First-principles data

formula; system; functional; remark; initial-state ΔBE(O 1s) vs. the O mean in the defect-free film [eV]; O 1s binding energy shift without final-state effects, relative to the same atom in the absence of the defect [eV]
amorphous InGaZnO4; "O atom (bonded to 2 In and 1 Ga; 3.98 Å from the defect) at an O vacancy (charge 0; the missing O was bonded to 1 In, 1 Ga and 2 Zn; nearest metals In at 1.7 Å, Ga at 1.7 Å, Zn at 2.4 Å, Zn at 2.8 Å and In at 3.6 Å)"; r2SCAN; "not checked against measurements; a learned potential made the glass; with the core hole its sign may differ"; -0.23; -0.23
amorphous In-Ga-Zn oxide (In:Ga:Zn = 1:1:2); "O atom (bonded to 1 In, 1 Ga and 2 Zn; 3.87 Å from the defect) at an O vacancy (charge 0; the missing O was bonded to 1 In, 1 Ga and 2 Zn; nearest metals Zn at 1.8 Å, Ga at 2.1 Å, In at 2.5 Å, Zn at 2.6 Å and Zn at 2.9 Å)"; r2SCAN; "not checked against measurements; a learned potential made the glass; with the core hole its sign may differ"; -0.47; 0.06
amorphous In-Zn oxide (In:Zn = 1:2); "O atom (bonded to 3 In and 1 Zn; 3.15 Å from the defect) at interstitial H (charge +1; as a hydroxyl; nearest metals Zn at 2.3 Å, Zn at 2.4 Å, In at 2.4 Å, Zn at 2.4 Å and In at 2.8 Å)"; r2SCAN; "not checked against measurements; a learned potential made the glass; without the cell's charged background, about 0.2 eV higher per unit of positive charge; with the core hole its sign may differ"; 0.22; 0.23
amorphous multicomponent oxide with In, Ga and Zn cations in a mole ratio of 1:3:6; "O atom (bonded to 1 Ga and 2 Zn; to 1 Ga and 3 Zn without the defect; 3.01 Å from the defect) at interstitial H (charge -1; as a hydroxyl; nearest metals Zn at 2.5 Å, Zn at 2.6 Å, In at 2.7 Å, Ga at 3.0 Å and Zn at 3.0 Å)"; r2SCAN; "not checked against measurements; a learned potential made the glass; it may ionize in a larger cell; metals trap two of the electrons, and in HSE06 such forms are almost never as stable as charge +1; includes a lasting rearrangement of the glass; without the cell's charged background, about 0.2 eV higher per unit of positive charge; with the core hole its sign may differ"; -0.56; -0.70
amorphous multicomponent oxide with In, Ga and Zn cations in a mole ratio of 5:1:6; "O atom (bonded to 2 In, 1 Ga and 1 Zn; 3.51 Å from the defect) at interstitial H (charge -1; as H on metal; nearest metals Zn at 1.6 Å, In at 2.0 Å, Zn at 3.0 Å, Ga at 3.1 Å and Zn at 3.2 Å)"; r2SCAN; "not checked against measurements; a learned potential made the glass; usually not the lowest form at this charge; without the cell's charged background, about 0.2 eV higher per unit of positive charge; with the core hole its sign may differ"; 0.05; -0.01
In-Zn-O in the amorphous phase (In:Zn at. ratio 1:5); "O atom (bonded to 4 Zn; 3.43 Å from the defect) at interstitial H (charge -1; as H on metal; nearest metals Zn at 1.6 Å, Zn at 1.7 Å, Zn at 2.4 Å, Zn at 2.6 Å and Zn at 3.1 Å)"; r2SCAN; "not checked against measurements; a learned potential made the glass; usually not the lowest form at this charge; without the cell's charged background, about 0.2 eV higher per unit of positive charge; with the core hole its sign may differ"; 0.17; -0.05
In-Ga-O in the amorphous phase (In:Ga at. ratio 3:1); "O atom (bonded to 2 In and 1 Ga; 3.49 Å from the defect) at an O vacancy holding one H (charge +1; as H on metal; the missing O was bonded to 4 In; nearest metals In at 2.1 Å, In at 2.2 Å, In at 2.3 Å, In at 3.0 Å and Ga at 3.3 Å)"; r2SCAN; "not checked against measurements; a learned potential made the glass; without the cell's charged background, about 0.2 eV higher per unit of positive charge; with the core hole its sign may differ"; -0.29; 0.09
Ga-Zn-O in the amorphous phase (Ga:Zn at. ratio 1:1); "O atom (bonded to 1 Ga and 2 Zn; 3.54 Å from the defect) at an O vacancy (charge +2; the missing O was bonded to 1 Ga and 3 Zn; nearest metals Ga at 2.1 Å, Zn at 2.2 Å, Zn at 2.2 Å, Zn at 2.2 Å and Ga at 3.0 Å)"; r2SCAN; "not checked against measurements; a learned potential made the glass; includes a lasting rearrangement of the glass; without the cell's charged background, about 0.2 eV higher per unit of positive charge; with the core hole its sign may differ"; -0.83; -0.56
a-In2O3; "O atom (bonded to 4 In; 3.65 Å from the defect) at an O vacancy (charge +2; the missing O was bonded to 3 In; nearest metals In at 2.1 Å, In at 2.1 Å, In at 2.3 Å, In at 3.5 Å and In at 3.6 Å)"; r2SCAN; "not checked against measurements; a learned potential made the glass; includes a lasting rearrangement of the glass; without the cell's charged background, about 0.2 eV higher per unit of positive charge; with the core hole its sign may differ"; 0.13; -0.43
amorphous In-Ga-Zn oxide (In:Ga:Zn = 2:2:1); "O atom (bonded to 2 In and 2 Zn; 3.04 Å from the defect) at interstitial H (charge +1; as a hydroxyl; nearest metals Zn at 2.4 Å, Zn at 2.6 Å, In at 2.7 Å, In at 2.7 Å and In at 2.8 Å)"; r2SCAN; "not checked against measurements; a learned potential made the glass; without the cell's charged background, about 0.2 eV higher per unit of positive charge; with the core hole its sign may differ"; -0.08; 0.10
amorphous multicomponent oxide with In, Ga and Zn cations in a mole ratio of 3:1:1; "O atom (bonded to 4 In; 3.00 Å from the defect) at an O vacancy holding two H (charge 0; as two H on metals; the missing O was bonded to 2 In and 2 Zn; nearest metals Zn at 1.9 Å, In at 2.2 Å, Zn at 2.5 Å, In at 2.5 Å and Zn at 3.0 Å)"; r2SCAN; "not checked against measurements; a learned potential made the glass; with the core hole its sign may differ"; 0.36; 0.09
amorphous multicomponent oxide with In, Ga and Zn cations in a mole ratio of 4:1:1; "O atom (bonded to 2 In and 2 Zn; 2.63 Å from the defect) at an O vacancy holding two H (charge 0; as two H on metals; the missing O was bonded to 2 In, 1 Ga and 1 Zn; nearest metals Ga at 2.0 Å, In at 2.4 Å, Zn at 2.4 Å, In at 2.5 Å and In at 3.2 Å)"; r2SCAN; "not checked against measurements; a learned potential made the glass; with the core hole its sign may differ"; 0.12; 0.21